Calculated properties

antiperovskite Ce3AlN (space group Pm-3m), (100) surface, ending in Ce2N over CeAl
functional: r2SCAN
workfunction: 2.61 eV

CaSiTeO₆ (space group P312, no. 149), (0001) surface plane, top layer a half-occupied layer of Ca, then 3 O, from the bulk band edges
functional: r2SCAN
electron affinity: 0.79 eV

HfO2 (space group Pca21), F on O's site next to a vacancy of Hf
functional: PBE0
remark: F_O–v_Hf(-5) may not be converged; F_O–v_Hf can rearrange into a lower defect
(5-/3-) defect level above the top of the valence band: 6.47 eV

BeAl2SiN4 (space group I-42m), Li on Be's site
functional: r²SCAN with HSE06 band edges
remark: further charges may be stable
ZPL energy for electron capture by the 0 charge state: 3.36 eV
relaxation energy for electron capture in charge state 0: 0.77 eV
mean phonon energy ħω for electron capture at q = 0: 85 meV
lower bound on the Huang–Rhys factor S for electron capture in charge state 0: 9.1
classical energy barrier to non-radiative electron capture by the defect in charge state 0: 2.16 eV
emission peak energy for radiative electron capture in charge state 0: 2.59 eV

Ni7Pt (space group Fm-3m), neutral Pt vacancy, Pt-rich
functional: r2SCAN
defect formation enthalpy ΔH_f: 2.37 eV

Y2Co3Si5 (space group C2/c), (110) surface, ending in half a plane of Y over Si
functional: r2SCAN
averaged surface energy E_surf: 1.96 J m⁻²
azimuthally averaged mean surface stress (tensile > 0): 1.1 N/m

Al₃TiN₄ (space group Pm3̄m, no. 221), (2 1 0) surface plane, top layer AlN (out of AlTiN₂), then Al₂N₂
functional: r2SCAN
workfunction: 3.25 eV

RuGa₂ (space group Fddd, no. 70), point defect C_{Ga}, optimal growth conditions for forming the defect
functional: r²SCAN with HSE06 band edges
remark: further charges may be stable
E_form (E_F at midgap): 3.47 eV